Calculated properties

a free-standing (110) film of 8 cation layers cut from polar orthorhombic (Pca21) ZrO2, polar axis c, with 3 HF taken up on each face per 37 Å² cell by one-shot HSE06 on r2SCAN+rVV10 orbitals and geometries (remark: not checked against measurements; sensitive to the arrangement of H; the k-mesh can miss a band edge) → average ionization potential of the two surfaces 8.65 eV, E_ea averaged over the two sides 2.90 eV, calculated energy band gap (counting any surface states) 5.75 eV
free-standing Hf₀.₅Zr₀.₅O₂ slab (parent phase: non-polar orthorhombic Pbcn, orientation: (101), cation layers: 8), pristine surface, alternating planes of hafnium and zirconium, indexed using lattice parameters 4.9, 5.7 and 5.2 Å by HSE06 on r2SCAN+rVV10 geometries (remark: this method missed its lab check; it may have no barrier to the lower form; only metastable; the k-mesh can miss a band edge) → ionisation energy I from bulk E_v at the face with higher E_vac 7.95 eV, ionization energy from the bulk VBM at the surface with the lower vacuum level 6.96 eV
isolated slab with 12 metal-atom layers built from bulk ferroelectric Pca21 HfO₂ in the (100) orientation, bare slab, polar direction along c by one-shot HSE06 on r2SCAN+rVV10 orbitals and geometries (remark: this method missed its lab check; the k-mesh can miss a band edge) → ionisation energy I from bulk E_v (mean of top and bottom faces) 8.79 eV
free-standing TiO₂(001) thin film (rutile, P42/mnm, 3 cation layers), uncovered surfaces, symmetry kept fixed by one-shot HSE06 on r2SCAN+rVV10 orbitals and geometries (remark: this method missed its lab check; keeps its phase only while its symmetry is held; the k-mesh can miss a band edge) → ionisation energy I from bulk E_v (mean of top and bottom faces) 6.50 eV